Simulation summary

According to r2SCAN, ZrFe2GeC in Cmcm has an avg. Bader charge (Zr) of 1.87 e, an avg. Bader charge (Fe) of 0.26 e, an avg. Bader charge (Ge) of -0.75 e and an avg. Bader charge (C) of -1.63 e.
At the r2SCAN level, LaAs2P in Pm shows an avg. Bader charge (La) of 1.68 e, an avg. Bader charge (As) of -0.32 e and an avg. Bader charge (P) of -1.03 e.
At the r2SCAN level, CuMg9O10 in C2/m shows an avg. Bader charge (Cu) of 1.15 e, an avg. Bader charge (Mg) of 1.74 e and an avg. Bader charge (O) of -1.68 e.
According to r2SCAN, EuGa2As2O7 in R32 has an avg. Bader charge (Eu) of 1.70 e, an avg. Bader charge (Ga) of 1.95 e, an avg. Bader charge (As) of 1.76 e and an avg. Bader charge (O) of -1.30 e.
At the r2SCAN level, MgCu3Al9 in C2/m shows an avg. Bader charge (Mg) of 1.57 e, an avg. Bader charge (Cu) of -1.50 e and an avg. Bader charge (Al) of 0.33 e.
According to r2SCAN, Rb2Be3Se4 in Ibam has an avg. Bader charge (Rb) of 0.81 e, an avg. Bader charge (Be) of 1.64 e and an avg. Bader charge (Se) of -1.63 e.
At the r2SCAN level, FeCoNi2 in Cmmm shows an avg. Bader charge (Fe) of 0.38 e, an avg. Bader charge (Co) of 0.10 e and an avg. Bader charge (Ni) of -0.24 e.
According to r²SCAN+U, V4OF11 in P1 has an avg. Bader charge (V) of 2.20 e, an avg. Bader charge (O) of -0.89 e and an avg. Bader charge (F) of -0.72 e.
According to r²SCAN+rVV10, Y5ZrSb6 in C2/m has an avg. Bader charge (Y) of 1.71 e, an avg. Bader charge (Zr) of 1.62 e and an avg. Bader charge (Sb) of -1.70 e.
According to r²SCAN+rVV10, BaCuTe2Se4 in I-42m has an avg. Bader charge (Ba) of 1.48 e, an avg. Bader charge (Cu) of 0.44 e, an avg. Bader charge (Te) of 0.34 e and an avg. Bader charge (Se) of -0.65 e.
At the r2SCAN level, Hf6As2S in C2/m shows an avg. Bader charge (Hf) of 0.90 e, an avg. Bader charge (As) of -1.82 e and an avg. Bader charge (S) of -1.73 e.
According to r2SCAN, Rb2Mg5Tl3 in I4/mmm has an avg. Bader charge (Rb) of 0.68 e, an avg. Bader charge (Mg) of 1.21 e and an avg. Bader charge (Tl) of -2.47 e.